Simulation summary

Compound & Space group & Theory & Result \\
\hline
Al2NP & Pmc21 & DFT-PBEsol & formation enthalpy -0.86 eV/atom \\
In4As2NP & Cm & DFT-r2SCAN & average bond length from N to its 4 closest atoms 2.284 angstrom; average bond length from As to its 4 closest atoms 2.609 angstrom \\